PET-MAD-S 1.6 (machine-learned potential) run on CuAgPbTe3 (P1) finished: ΔE_mix vs. Imm2 Cu2PbTe3 and Imm2 Ag2PbTe3 = -0.325 meV atom⁻¹
HSE06 run on CuAg3Pb2Te6 (#1) (remark: doubtful: it includes the strain energy of another functional's geometry) finished: ΔE_mix vs. Imm2 Cu2PbTe3 and Imm2 Ag2PbTe3 = 0.103 meV atom⁻¹